| Compound | Method | Remark | Reaction energy E_rxn, non-interacting separate adsorbates [eV] |
|---|---|---|---|
| surface decomposition of C2H6* to C2H5* + H* on the Si termination of CoSi2(111) | r2SCAN+rVV10//rev-vdW-DF2 | not checked against measurements | -0.37 |